DFT results

At the DFT-r2SCAN level, the (0 0 1) surface plane of LiIn$_{3}$As$_{2}$S$_{2}$ [P$\bar{4}$m2] shows an IP of 4.69 eV.
According to r²SCAN+rVV10, the (0 1 0) surface plane of Nd$_{3}$S$_{2}$I$_{5}$ [Pnma] (remark: 4f levels left out) has an IP of 6.40 eV.